DFT results

compound	symmetry	functional	resistivity ρa at T = 300 K [micro-ohm cm]	electrical resistivity along the c axis at 300 K [micro-ohm cm]
CaRh2P2	I4/mmm	r²SCAN	100	36
Hf4AlSnC2	P-6m2	r²SCAN	14	29